Simulation summary

With r2SCAN, we obtain for BaMg3Pb2 (C2/m) a bare plasma frequency ω$_{pl}$ of 2.00 eV, a v$_F$,rms of 4.01 ×10⁵ m/s, a ρ·λ of 55.8 ×10⁻¹⁶ Ω m², a ħω_p,min of 1.60 eV, a Drude plasma energy (maximum over directions) of 2.48 eV and a ρλ product along the best axis of 42.2 ×10⁻¹⁶ Ω m².